With HSE06, we obtain for TaIrSi(110) (Pnma) (9.7 Å slab) (remark: doubtful: it includes the strain energy of another functional's geometry) a surface energy of 3.1 J/m².
With PBEsol, we obtain for In_Sb⁰ (site 7 of 7) in InGa6Sb7 (P1) (28-atom supercell, referenced to the pure elements) (remark: doubtful) an E_f of 1.2 eV.